Computed values

crystal & symmetry & system & theory & remark & result \\
\hline
monoclinic WZnO$_{4}$ & - & silicon-for-tungsten substitution, 1 out of 4 & DD-r2SCANH & doubtful & computed width of the largest electronic gap close to E$_{F}$ 3.257 eV \\
Mn4GaAl5 & C2/m & (100) surface, 11.8 Å film & PBEsol & - & mean density of states in a window of roughly ±0.2 eV centred on E$_{F}$ 0.801 states/eV per atom; spin polarization near E$_{F}$ -13.31 %; maximum site-projected spin moment 2.987 μ_B \\
ordered Zr$_{0.625}$Ti$_{0.375}$N & P2/m & neutral hydrogen interstitial defect, 32-site supercell, all Δμ = 0 relative to the elemental phases & r2SCAN+D3(BJ)-ATM & - & formation energy E$_{f}$ 1.55 eV \\
(1 1 0)-oriented Sc$_{4}$Y surface & I4/m & 20.7 Å thin film & HSE06 & doubtful: it includes the strain energy of another functional's geometry & surface formation energy 1.27 J m⁻² \\
L10 AlMn & - & silver-for-manganese substitution, 1 out of 16 & vdW-DF2 & - & mean density of states in a window of roughly ±0.4 eV centred on E$_{F}$ 0.635 states/eV per atom; spin polarization near E$_{F}$ -29.12 %; maximum site-projected spin moment 2.345 μ_B \\
(1 1 0)-oriented ZnLa$_{2}$Ca surface & P4mm & 7.7 Å thin film & r2SCAN & - & surface formation energy 0.68 J m⁻² \\
Sc2RuIr & Fm-3m & (110) surface, 6.7 Å film & PBEsol & - & mean density of states in a window of roughly ±0.2 eV centred on E$_{F}$ 1.000 states/eV per atom \\
(11$\bar{2}$0)-oriented Al$_{2}$Ga$_{3}$Y surface & P$\bar{3}$m1 & 11.3 Å thin film & MACE-MPA-0 (machine-learned potential) & - & surface formation energy 0.76 J m⁻² \\
CoPTe & P213 & (001) surface, 11.5 Å film & PBEsol & - & surface formation energy 1.04 J m⁻² \\
Sn$_{2}$Pd$_{9}$Hf & P4/mmm & antimony-for-tin substitution, 1 out of 4 & HSE06 & - & mean density of states in a window of roughly ±0.4 eV centred on E$_{F}$ 0.200 states/eV per atom \\
IrB & P$\bar{6}$m2 & carbon-for-boron substitution, 1 out of 18 & r2SCAN+SOC & - & mean density of states in a window of roughly ±0.4 eV centred on E$_{F}$ 0.314 states/eV per atom \\
YbOBr & P4/nmm & iodine-for-bromine substitution, 1 out of 8 & HSE06+D3(BJ) & doubtful; 4f levels left out & computed width of the largest electronic gap close to E$_{F}$ 5.168 eV \\
TlSe-type InGaTe2 & I4/mcm & Co substituting for In, 1 in 8 & r2SCAN & doubtful: the run may have ended in a false, metastable or unconverged electronic or spin state & total spin magnetic moment of the cell 2.003 μ_B; maximum site-projected spin moment 2.172 μ_B \\
Al$_{7}$Ag$_{2}$Y$_{3}$ & C2/m & zinc-for-aluminum substitution (6-fold site), 1 out of 21 & PET-OMat-S (machine-learned potential) & - & substitution energy E$_{sub}$ 0.17 eV \\
Pb$_{3}$ZnSe$_{4}$ & Pm$\bar{3}$m & - & LDA & doubtful: the cell and its end members may not have kept one structure & formation energy referenced to the Fm$\bar{3}$m phases of PbSe and ZnSe 103.0 meV/atom \\
(10$\bar{1}$0)-oriented Ti$_{5}$Si surface & R32 & 5.7 Å thin film & PBEsol & - & computed energy gap 0.00 eV \\